DFT results

A W atom (in Cl3W; bonded to 3 Cl, and to 3 Mo of the surface) of the adsorbed product of the step WCl4* → WCl3* + Cl* (earlier: WCl5 dissociates at its bond to Cl) on bare Mo(110) (coverage 0.89 per nm²) was studied in r²SCAN+rVV10 (remark: the product may have lower forms), where its minimum W–Cl bond length equals 2.44 Å, its longest W–Cl bond length equals 2.68 Å, its length of the shortest bond from tungsten to surface molybdenum equals 2.44 Å, its longest adsorbate–surface W–Mo bond equals 2.64 Å and its z coordinate relative to the highest non-hydrogen atom of the slab without adsorbate equals 1.9 Å.

A W atom (in Cl4W; bonded to 4 Cl, and to N of the surface) of the adsorbed product of the step N-H* + WCl5 → N-WCl4* + HCl on β-Si₃N₄ (0001) with surface densities of 6.0 nm⁻² for NH₂ and 6.0 nm⁻² for NH (coverage 0.67 per nm²) was studied in r²SCAN+rVV10 (remark: the product may have lower forms), where its minimum W–Cl bond length equals 2.34 Å, its longest W–Cl bond length equals 2.37 Å, its W–N bond length to the surface equals 1.74 Å and its z coordinate relative to the highest non-hydrogen atom of the slab without adsorbate equals 1.7 Å.